DFT results

According to DFT-HSE06, a neutral vacant gallium site ($\mathrm{Va_{Ga}}$) in GaNi$_{4}$Zr [F$\bar{4}$3m] (24-atom simulation cell, with respect to the elemental phases) (remark: doubtful: it includes the strain energy of another functional's geometry) has a formation energy of 2.11 eV.

According to GFN1-xTB (tight binding), a neutral interstitial copper atom ($\mathrm{Cu_{i}}$) in CGe$_{3}$Si$_{4}$ [C2] (supercell of 64 atoms) has a computed widest gap near the Fermi level of 0.356 eV and a computed gap between filled and empty levels of 0.000 eV.

According to vdW-DF2, the (11$\bar{2}$0) surface plane of MgPd$_{4}$Sc$_{2}$Sn [R$\bar{3}$m] (9.1 Å slab) (remark: doubtful: it includes the strain energy of another functional's geometry) has a surface energy of 0.87 J/m².

According to sX-LDA, the (11-20) surface of PbSn2S3 [P-3m1] (8.2 Å film) has an electron affinity of 3.62 eV.

According to DFT-PBEsol, silicon at the phosphorus position ($\mathrm{Si_{P}}$) in GaInPSb [P3m1] (25% Si-doped) has a lattice constant a of 4.141 Å, a lattice constant c of 7.195 Å, a mean distance from the doped site to its 4 nearest neighbours of 2.467 Å and a change in volume per atom of -0.942 %.

According to DFT-r2SCAN, VSnS3Se [Ima2] has a formation energy of -0.67 eV per atom.

At the DFT-r2SCAN level, the (10$\bar{1}$0) surface plane of BaInPt$_{2}$ [P6$_{3}$/mmc] (12.0 Å slab) shows a surface energy of 1.22 J/m².

According to DFT-PBEsol, Ga substituting for Sn in RbSnBi [P63mc] (1 in 8) (remark: doubtful) has a substitution energy of 0.54 eV.

At the HSE06@PBE level, CdPbSe$_{2}$ [P6$_{3}$mc] shows a computed band gap of 1.65 eV.

At the DFT-PBEsol level, the (10-11) surface of Pd2Ni2Zn3 [R-3m] (10.5 Å film) shows a density of states within about 0.2 eV of the Fermi level of 0.510 states/eV per atom.

According to HSEsol, the (100) surface plane of MnRh$_{3}$Sc$_{2}$ [Cmmm] (8.7 Å slab) (remark: doubtful: it includes the strain energy of another functional's geometry) has a surface energy of 2.06 J/m².

According to r2SCAN+D3(BJ), aluminum at the tin position ($\mathrm{Al_{Sn}}$) in Pt$_{2}$Se$_{8}$SnTi [P3m1] (substituted fraction x = 1/4) has a lattice constant a of 3.710 Å, a lattice constant c of 22.21 Å, a mean distance from the doped site to its 6 nearest neighbours of 2.569 Å and a change in volume per atom of -2.584 %.